| formula | method | remark | Ru–C distance in the transition state, breaking bond [Å] | abs(ν_imag) at the TS, rigid slab [cm-1] | net Bader charge on the adsorbate in the activated complex [e] | ZPVE correction to the forward barrier height [eV] |
|---|---|---|---|---|---|---|
| reaction RuO(Cp)* → RuO* + (Cp)* on Ru(10-11) | rev-vdW-DF2 | DFT didn't follow the whole path | 2.16 | 78 | -0.66 | -0.09 |